Calculated properties

With r2SCAN+rVV10, we obtain for the reaction HfCp(NMe2)3 → Hf(C5H5)(NMe2)2* + NMe2* (dissociative adsorption) on bare Si(100), with buckled dimers (p(2×2)) (1.18 nm² cell) (remark: the saddle covers only a later part of the step) a transition-state interatomic distance of the Hf–Si bond made in the reaction of 2.85 Å, a transition-state interatomic distance of the N–Si bond made in the reaction of 1.81 Å, a TS bond length of the Hf–N bond that is cleaved of 3.06 Å and a lower bound on the imaginary frequency of the transition state of 26 cm⁻¹.